When HfTi4N5 (#87) is calculated with PET-OMat-S (machine-learned potential), the formation energy is -1.8 eV/atom. We ran DFT-PBEsol on GeNb3C3Sn (#25) and found that its formation energy is 0.4 eV/atom.